{"compound": "TS of the ligand exchange MoO₂Cl₂(g) + AlH₃(g) → MoH(O)₂Cl(g) + AlH₂Cl(g)", "system": "S = 0 pathway, step 2 of 2", "method": "ωB97X-D3(BJ)", "abs(ν_imag) [cm⁻¹]": 252, "r_Mo–Al (extra reactant–reactant bond) [Å]": 2.96, "Mo-Al Mayer bond order (extra bond between the reactants)": 0.18, "r_O–Al (extra reactant–reactant bond) [Å]": 2.59, "O-Al Mayer bond order (extra bond between the reactants)": 0.15, "net Hirshfeld charge on the first reactant moiety [e]": -0.06}
{"compound": "the transition state of the gas-phase abstraction Ru(EtCp)2 + H → Ru(cyclo[C(CHCH3)CHCHCHCH])(EtCp) + H2", "system": "doublet path", "method": "ωB97X-D3(BJ)", "abs(ν_imag) [cm⁻¹]": 1355, "net Hirshfeld charge on the first reactant moiety [e]": 0.03, "fragment spin population of reactant 1": 0.55}
{"compound": "transition state of the gas-phase oxidative addition MoHCp(CO)2 + NH3 → MoH2(NH2)Cp(CO)2", "system": "on the singlet surface", "method": "ωB97X-D3(BJ)", "abs(ν_imag) [cm⁻¹]": 1086, "net Hirshfeld charge on the first reactant moiety [e]": 0.14}
{"compound": "transition state of the gas-phase reaction Si(CH3)3(N(CH3)2) + C6H5OH → Si(CH3)3(OC6H5) + HN(CH3)2", "system": "singlet path; second reactant: a molecular model of a phenolic hydroxyl; surface modeled: an oxidised carbon mask, or a resist", "method": "ωB97X-D3(BJ)", "abs(ν_imag) [cm⁻¹]": 102, "net Hirshfeld charge on the first reactant moiety [e]": 0.33}
{"compound": "the transition state of the gas-phase oxygen transfer RhCl(PF3) + N2O → RhOCl(PF3) + N2", "system": "triplet path", "method": "ωB97X-D3(BJ)", "abs(ν_imag) [cm⁻¹]": 586, "Rh–N bond length for the shorter additional bond between the two reactants [Å]": 2.32, "Mayer bond order of the shorter additional Rh-N bond between the two reactants": 0.25, "r(Rh-N) for the longer additional inter-reactant bond [Å]": 3.30, "Rh-N Mayer bond index for the longer of the additional bonds between the reactant fragments": 0.12, "net Hirshfeld charge on the first reactant moiety [e]": 0.04}
{"compound": "TS of the ligand exchange MoF₆(g) + SiCl₄(g) → MoClF₅(g) + SiCl₃F(g)", "system": "on the singlet surface", "method": "ωB97X-D3(BJ)", "abs(ν_imag) [cm⁻¹]": 77, "net Hirshfeld charge on the first reactant moiety [e]": 0.04}
{"compound": "the transition state of the gas-phase reaction MoOF4 + SiH(OSiH3)3 → MoH(O)F3 + SiF(OSiH3)3", "system": "singlet path; second reactant: a molecular model of a hydride; surface modeled: silica", "method": "ωB97X-V", "abs(ν_imag) [cm⁻¹]": 144, "r_Mo–Si (extra reactant–reactant bond) [Å]": 3.05, "Mo-Si Mayer bond order (extra bond between the reactants)": 0.23, "net Hirshfeld charge on the first reactant moiety [e]": 0.03}
{"compound": "transition state of the gas-phase oxidative addition Ru(chd)(CO)2 + H2O → RuH(chd)(OH)(CO)2", "system": "singlet path; chd: 1,3-cyclohexadiene", "method": "ωB97X-D3(BJ)", "abs(ν_imag) [cm⁻¹]": 1087, "net Hirshfeld charge on the first reactant moiety [e]": 0.23}
{"compound": "the transition state of the gas-phase ligand exchange SiCl4 + Si2H6 → SiHCl3 + SiH3SiH2Cl", "system": "singlet path", "method": "ωB97X-D3(BJ)", "abs(ν_imag) [cm⁻¹]": 256, "Si–Si distance (additional bond between the reactants) [Å]": 2.98, "bond order from Mayer analysis of the extra Si···Si contact between the two reacting species": 0.14, "net Hirshfeld charge on the first reactant moiety [e]": -0.02}
{"compound": "transition state of the gas-phase oxidative addition Ir(acac)(CO)2 + SiH2Cl2 → Ir(SiH2Cl)(acac)Cl(CO)2", "system": "singlet path; acac: acetylacetonate", "method": "ωB97X-D3(BJ)", "abs(ν_imag) [cm⁻¹]": 74, "net Hirshfeld charge on the first reactant moiety [e]": 0.36}
{"compound": "the transition state of the gas-phase reaction CoCp(CO) + B(OH)(OSiH3)2 → CoH(OB(OSiH3)2)Cp(CO)", "system": "triplet path; second reactant: a molecular model of boron's hydroxyl; surface modeled: silica", "method": "ωB97X-D3(BJ)", "abs(ν_imag) [cm⁻¹]": 817, "r_Co–O (extra reactant–reactant bond) [Å]": 2.33, "Co-O Mayer bond order (extra bond between the reactants)": 0.16, "net Hirshfeld charge on the first reactant moiety [e]": 0.27, "fragment spin population of reactant 1": 1.99}
{"compound": "TS of the ligand exchange MoO₂F₂(g) + Zn(C₂H₅)₂(g) → MoO₂(C₂H₅)F(g) + Zn(C₂H₅)F(g)", "system": "on the singlet surface", "method": "ωB97X-D3(BJ)", "abs(ν_imag) [cm⁻¹]": 82, "net Hirshfeld charge on the first reactant moiety [e]": -0.02}
{"compound": "the transition state of the gas-phase abstraction HfI4 + H → HfI3 + HI", "system": "doublet path", "method": "ωB97X-D3(BJ)", "abs(ν_imag) [cm⁻¹]": 54, "r_Hf–H (extra reactant–reactant bond) [Å]": 2.61, "Hf-H Mayer bond order (extra bond between the reactants)": 0.14, "net Hirshfeld charge on the first reactant moiety [e]": -0.03, "fragment spin population of reactant 1": 0.97}
{"compound": "transition state of the gas-phase oxidative addition Ru(chd)(CO)2 + H2 → RuH2(chd)(CO)2", "system": "singlet path, step 2 of 2; chd: 1,3-cyclohexadiene", "method": "ωB97X-D3(BJ)", "abs(ν_imag) [cm⁻¹]": 72, "net Hirshfeld charge on the first reactant moiety [e]": 0.10}
{"compound": "transition state for the gas-phase addition reaction MoO₂Br₂ + SiH₄ → Mo(SiH₃O)(OH)Br₂", "system": "on the singlet surface", "method": "ωB97X-D3(BJ)", "abs(ν_imag) [cm⁻¹]": 1414, "r_Mo–Si (extra reactant–reactant bond) [Å]": 3.34, "Mo-Si Mayer bond order (extra bond between the reactants)": 0.26, "r_Mo–H (extra reactant–reactant bond) [Å]": 2.37, "Mo-H Mayer bond order (extra bond between the reactants)": 0.15, "net Hirshfeld charge on the first reactant moiety [e]": -0.05}
{"compound": "the transition state of the gas-phase oxidative addition Ru(CH3)Cp(CO) + NH3 → RuH(CH3)(NH2)Cp(CO)", "system": "singlet path", "method": "ωB97X-D3(BJ)", "abs(ν_imag) [cm⁻¹]": 914, "net Hirshfeld charge on the first reactant moiety [e]": 0.14}
{"compound": "TS of the ligand exchange Rh(CH₂CHCH₂)₃(g) + Si₂H₆(g) → RhH(CH₂CHCH₂)₂(g) + CH₂CHCH₂SiH₂SiH₃(g)", "system": "on the singlet surface", "method": "ωB97X-D3(BJ)", "abs(ν_imag) [cm⁻¹]": 188, "r_Rh–Si (extra reactant–reactant bond) [Å]": 2.51, "Rh-Si Mayer bond order (extra bond between the reactants)": 0.40, "net Hirshfeld charge on the first reactant moiety [e]": 0.16}
{"compound": "the transition state of the gas-phase reaction HN(CH3)2 + Si(OH)(OSiH3)3 → H2O + Si(OSiH3)3(N(CH3)2)", "system": "singlet path, step 1 of 2; second reactant: a molecular model of a lone silanol; surface modeled: silica", "method": "ωB97X-D3(BJ)", "abs(ν_imag) [cm⁻¹]": 162, "net Hirshfeld charge on the first reactant moiety [e]": 0.44}
{"compound": "transition state of the gas-phase protolysis Ni(CH2CHCH2)Cp + HCl → NiCpCl + CH3CHCH2", "system": "along the triplet reaction path", "method": "ωB97X-D3(BJ)", "abs(ν_imag) [cm⁻¹]": 70, "net Hirshfeld charge on the first reactant moiety [e]": 0.04, "fragment spin population of reactant 1": 1.98}
{"compound": "the transition state of the gas-phase ligand exchange SiH3N(CH3)2 + Al(CH3)3 → SiH2(CH3)(N(CH3)2) + AlH(CH3)2", "system": "singlet path", "method": "ωB97X-D3(BJ)", "abs(ν_imag) [cm⁻¹]": 164, "r_Si–Al (extra reactant–reactant bond) [Å]": 2.62, "Si-Al Mayer bond order (extra bond between the reactants)": 0.27, "net Hirshfeld charge on the first reactant moiety [e]": -0.01}
{"compound": "transition state of the gas-phase ligand exchange MoH2Cp2 + AlH3 → MoH3Cp + AlH2Cp", "system": "S = 0 pathway, step 1 of 2", "method": "ωB97X-D3(BJ)", "abs(ν_imag) [cm⁻¹]": 441, "r_Mo–Al (extra reactant–reactant bond) [Å]": 3.14, "Mo-Al Mayer bond order (extra bond between the reactants)": 0.19, "net Hirshfeld charge on the first reactant moiety [e]": 0.27}
{"compound": "TS of the ligand exchange Si(OCH₃)₄(g) + AlH₃(g) → SiH(OCH₃)₃(g) + AlH₂(CH₃O)(g)", "system": "on the singlet surface", "method": "ωB97X-D3(BJ)", "abs(ν_imag) [cm⁻¹]": 118, "r_Si–Al (extra reactant–reactant bond) [Å]": 2.86, "Si-Al Mayer bond order (extra bond between the reactants)": 0.16, "net Hirshfeld charge on the first reactant moiety [e]": -0.03}
{"compound": "saddle point of the gas-phase H₂O + SiF(OSiH₃)₃ → HF + Si(OH)(OSiH₃)₃ reaction", "system": "singlet path; second reactant: a molecular model of a fluoride; surface modeled: silica", "method": "ωB97X-D3(BJ)", "abs(ν_imag) [cm⁻¹]": 487, "net Hirshfeld charge on the first reactant moiety [e]": 0.24}
{"compound": "the transition state of the gas-phase protolysis Ru(C2H5)Cp(CO)2 + CH3OH → Ru(C2H5)(CH3O)(CO)2 + CpH", "system": "singlet path", "method": "ωB97X-D3(BJ)", "abs(ν_imag) [cm⁻¹]": 1156, "net Hirshfeld charge on the first reactant moiety [e]": 0.08}
{"compound": "transition state of the gas-phase reaction MoO2Br2 + SiF(OH)(OSiH3)2 → MoO(OSiF(OSiH3)2)(OH)Br2", "system": "singlet path; second reactant: a molecular model of a silanol beside a fluoride; surface modeled: silica", "method": "ωB97X-D3(BJ)", "abs(ν_imag) [cm⁻¹]": 1394, "net Hirshfeld charge on the first reactant moiety [e]": 0.13}
{"compound": "transition state for the insertion reaction SnCl₄ + SiCl₂ → Sn(SiCl₃)Cl₃ in the gas phase", "system": "on the singlet surface", "method": "ωB97X-D3(BJ)", "abs(ν_imag) [cm⁻¹]": 69, "net Hirshfeld charge on the first reactant moiety [e]": -0.14}
{"compound": "the transition state of the gas-phase abstraction Ir(MeCp)(cod) + CH3 → Ir(cyclo[C(CH2)CHCHCHCH])(cod) + CH4", "system": "doublet path; cod: 1,5-cyclooctadiene", "method": "ωB97X-D3(BJ)", "abs(ν_imag) [cm⁻¹]": 1812, "net Hirshfeld charge on the first reactant moiety [e]": 0.01, "fragment spin population of reactant 1": 0.48}
{"compound": "oxidative addition (OA) saddle point of the gas-phase reaction IrCl(CO)₃ + SiH₄ → IrH(SiH₃)Cl(CO)₃", "system": "on the singlet surface", "method": "ωB97X-D3(BJ)", "abs(ν_imag) [cm⁻¹]": 48, "net Hirshfeld charge on the first reactant moiety [e]": -0.03}
{"compound": "the transition state of the gas-phase reaction MoCl5 + cyclo[OSiH2OSiH2OSiH2OSiH2] → Mo(OSiH2OSiH2OSiH2OSiH2Cl)Cl4", "system": "doublet path; second reactant: a molecular model of a siloxane ring of four Si; surface modeled: silica", "method": "ωB97X-D3(BJ)", "abs(ν_imag) [cm⁻¹]": 154, "net Hirshfeld charge on the first reactant moiety [e]": 0.11, "fragment spin population of reactant 1": 0.99}
{"compound": "CuCl + SiH₄ → Cu(SiH₃) + HCl silylation transition state in the gas phase", "system": "on the singlet surface", "method": "ωB97X-D3(BJ)", "abs(ν_imag) [cm⁻¹]": 1103, "r_Cu–H (extra reactant–reactant bond) [Å]": 1.54, "Cu-H Mayer bond order (extra bond between the reactants)": 0.38, "net Hirshfeld charge on the first reactant moiety [e]": 0.11}
{"compound": "gas-phase MoO₂F₂ + SiH₃ → MoO₂F + SiH₃F abstraction transition state", "system": "on the doublet potential energy surface", "method": "ωB97X-D3(BJ)", "abs(ν_imag) [cm⁻¹]": 140, "r_Mo–Si (extra reactant–reactant bond) [Å]": 2.72, "Mo-Si Mayer bond order (extra bond between the reactants)": 0.49, "net Hirshfeld charge on the first reactant moiety [e]": -0.19, "fragment spin population of reactant 1": 0.58}
{"compound": "transition state of the gas-phase reaction RuO4 + SiCl(OSiH3)3 → RuO3(OSi(OSiH3)3)Cl", "system": "singlet path; second reactant: a molecular model of a chloride; surface modeled: silica", "method": "ωB97X-D3(BJ)", "abs(ν_imag) [cm⁻¹]": 127, "net Hirshfeld charge on the first reactant moiety [e]": 0.21}